Computed values

compound & case & method & product-state bond length of the newly formed Si–C bond [Å] & product-state bond length of the newly formed Cl–Si bond [Å] \\
\hline
otherwise hydrogen-terminated 4H-SiC(0001) surface with steps one bilayer high & reaction SiH3Cl(g) → SiH3* + Cl* (dissociative adsorption; SiH3 goes to the C atom and Cl to the Si atom) at an atom of a step's edge and a top atom bonded to it (bare C and bare Si), 2.62 nm² slab cell & r²SCAN+rVV10 & 1.92 & 2.08 \\